DFT-r2SCAN predicts that trigonal La2BaSe3 (space group P-3m1, No. 164) ([11-20], [0001] shear strain component = +3.6%) has a lowest optical-branch frequency at the BZ center (negative for an imaginary mode) of 67.24 1/cm.

DFT-PBEsol gives AgIr7 (space group P4/mmm) (-1.5% biaxial strain in the (110) plane, other dimensions held) (remark: without LO-TO splitting) a top zone-centre optical mode of 225 1/cm.

optB88-vdW predicts that K2AgAuTe2 (space group P-6m2) has a D(E) averaged from about 0.2 eV below to about 0.2 eV above E_F of 0.036 states/eV per atom.

HSE12s gives tetragonal Ru2VNb (space group P4/mmm, No. 123) a lowest optical-branch frequency at the BZ center (negative for an imaginary mode) of 124.5 1/cm.

DFT (LDA) predicts that rhombohedral InAuGe2O6 (space group R3, No. 146) has a D(E) averaged from about 0.2 eV below to about 0.2 eV above E_F of 0.294 states/eV per atom.

DFT-r2SCAN gives Cu2CdGeSe3S (space group P1) an atomic volume of 22.3 Å³ per atom.

LDA+SOC gives KRhSe2 (space group P-3m1) a CBM effective mass of 0.32 m0.

DFT-PBEsol gives Zr2GeSi2 (space group C2/c) a lowest optical-branch frequency at the BZ center (negative for an imaginary mode) of 117.9 1/cm, an electron-phonon coupling strength λ of 0.575 and a mean free path of electrons at room temperature of 4.749 nm.

DFT-PBEsol predicts that MgYGaGe2 (space group P3m1) has an atomic volume of 21.3 Å³ per atom.

LAK predicts that hexagonal yttrium oxysulfide (space group P-3m1, No. 164) has a ΔE_f of -3.56 eV atom⁻¹.

DFT-r2SCAN predicts that orthorhombic Zn2Pt2Rh2VNb (space group C222, No. 21) has a ΔE_f of -0.60 eV atom⁻¹.

HISS predicts that tetragonal SrLa2CSn (space group P4/mmm, No. 123) has an atomic volume of 29.0 Å³ per atom.

PBEsol+DMFT predicts that cubic PdPtHfMg (space group F-43m, No. 216) has a largest persistent d-electron local moment in the paramagnet of 0.012 μ_B, a largest instantaneous d-shell magnetic moment of 0.708 μ_B and a quasiparticle mass enhancement of 1.005.

DFT-HSE06 gives cubic PdNa2H6 (space group Fm-3m, No. 225) (+1% [001] uniaxial strain) a computed energy band gap of 3.80 eV.

BEEF-vdW gives Cs4BeAs2 (space group R-3m) a ΔE_f of -0.41 eV atom⁻¹.

DFT (LDA) predicts that tetragonal MgCa2NAs (space group P4/mmm, No. 123) has a G_H of 65.51 GPa, a Hill-averaged Young's modulus of 154.0 GPa, a stiffness matrix element C11 of 177.3 GPa, a stiffness matrix element C12 of 18.63 GPa, a stiffness matrix element C13 of 36.59 GPa and a stiffness matrix element C33 of 174.4 GPa.

vdW-DF gives cubic MnNb (space group Pm-3m, No. 221) a ΔE_f of -0.14 eV atom⁻¹.

DFT-PBEsol predicts that orthorhombic lutetium tantalate (space group Cmcm, No. 63) has a computed direct band gap of 4.352 eV.

RS-DDH gives rhombohedral BiSc2LiO6 (space group R3, No. 146) a computed energy band gap of 3.98 eV.

optB86b-vdW gives orthorhombic Sc3LuS3O4 (space group Amm2, No. 38) a harmonic mean of the directional hole effective masses of 0.700 m0.

DFT-PBEsol gives orthorhombic CoFe3Ce2P4 (space group C222, No. 21) an elastic Debye temperature θ_D of 454.7 K.

GFN1-xTB (tight binding) gives In3GaAlN5 (space group R3m) (+3% biaxial strain in the (10-10) plane) a lowest optical-branch frequency at the BZ center (negative for an imaginary mode) of 46.12 1/cm.

revPBE0 predicts that TlZnRhI6 (space group P312) has a bulk modulus K of 13 GPa.

r2SCAN+D3(BJ) gives monoclinic ReTaHf2S4Se4 (space group C2/m, No. 12) (remark: without LO-TO splitting) a top zone-centre optical mode of 341 1/cm.